{"compound": "GaN", "system": "Mn on the Ga site next to Li on the Ga site, charge -2, Cs symmetry", "method": "RPBE at r2SCAN's lattice", "mean separation of the defect's lithium atom from 3 neighbouring nitrogen atoms [Å]": 1.993}